Simulation summary

Q: What does DFT-PBEsol give for Hg1 I4 Na2 (space group I-4, No. 82) (+2% biaxial strain parallel to (001), zero out-of-plane strain)?
A: The CBM effective mass is 0.43 m0.

Task: estimate the DFT-PBEsol result for Ca2 O6 Sn1 Zr1 (space group Pmm2, No. 25).
Answer: CBM effective mass 0.41 m0

Task: estimate the DFT-PBEsol result for wurtzite-derived Zn3WN4 (-1.2% biaxial strain parallel to (100)) (remark: doubtful).
Answer: CBM effective mass 0.84 m0

Q: What does DFT-PBEsol give for O14 Sc1 Ta2 Y5 (space group C2/m, No. 12) (remark: doubtful)?
A: The CBM effective mass is 2.25 m0.

Q: What does DFT-PBE give for Cd1 F4 Pb1 (space group P4/mmm, No. 123)?
A: The CBM effective mass is 0.50 m0.

Task: estimate the GLLB-SC result for a 2D sheet of Mo1 S4 W1 (both in-plane lattice constants changed by +0.75%).
Answer: CBM effective mass 0.37 m0

Task: estimate the DFT-PBE result for Mg1 Se8 Y4 Zn1 (space group F-43m, No. 216) (at 1 gigapascals).
Answer: CBM effective mass 0.23 m0

Q: What does AM05 give for Mg2 O5 Zn3 (space group Cm, No. 8) (-1.5% biaxial strain parallel to (001), zero out-of-plane strain)?
A: The CBM effective mass is 0.25 m0.